r2SCAN+U+rVV10 gives MgNi₄O₈ in R3̄m a minimum CB to CB+1 separation ΔE_min around the CBM of 0.00 eV, a smallest principal value of the conduction-band effective mass tensor of 1.29 m_e, a heaviest principal electron mass of 1.60 m_e, an energy separation between the CBM and the opposite-spin conduction band edge of 0.00 eV, a splitting between the lowest and next conduction bands at the conduction band minimum of 0.01 eV and a minimum VB1–VB2 splitting over states near the VBM of 0.27 eV.
r2SCAN+rVV10 predicts that BaGeB₂O₆ in I4/m has a crystallographic density Dx of 4.84 g cm⁻³, a ΔE vs. competing phases of 89 meV atom⁻¹ and a cohesive energy per atom of 6.12 eV per atom.
HSE06 predicts that HgHfN₂ in R3̄m has a calculated band gap Eg of 1.47 eV.
HSE06 gives Sc₂ZrO₅ in C2/c a calculated Eg (direct) of 5.64 eV.
r²SCAN gives the (10-11) surface of CeZr6Sn16TcO48 in P3 (remark: may be polar) a specific surface energy of 1.19 J m-2.
r²SCAN predicts that an YHfRe₄(213̄0) slab in P6₃mc has a WF of 3.83 eV.
r²SCAN predicts that DyPaO₄ in Fd3̄m has a shear modulus G of 97 GPa and a tensile modulus of 251 GPa.
the study of adsorption in HSE06 (starting from r2SCAN's structures) gives the (0001) surface of ScHf8Mo4Sn3B20 in P-3m1 a HSE06 adsorption energy of H of 0.49 eV, an E_ads of CO (HSE06) of -0.74 eV and a HSE06 adsorption energy difference E_ads(H) − E_ads(CO) of 1.23 eV.
r2SCAN+rVV10 gives Tl₆HgMoP₈O₁₆F₁₆ in C2/m (remark: the magnetic order is undecided) a magnetic moment of 0.08 μB/atom.
HSE06 gives CsK₃SeS in R3̄m a ΔEf of -1.15 eV per atom.
r²SCAN gives Mg2Mo3O8 in P63mc a bulk modulus B of 180 GPa.
r²SCAN predicts that a Co₂NiIr(010) slab in Cmcm has a r2SCAN energy change on adsorption of CH₄ without dissociation of -0.09 eV.